Computed values

compound & case & functional & remark & reaction energy per molecule relative to the uncoated surface and gas-phase molecules (negative = favorable) [eV] \\
\hline
bare tetragonal SrTiO3(001), TiO2-ended & ordered monolayer of the alcohol C18H38O (R-OH → RO* + H*, R = octadecyl, H* on a surface anion), 3.3 molecules per nm², 1 per cell & optB88-vdW on rev-vdW-DF2 geometries & not checked against measurements & -3.58 \\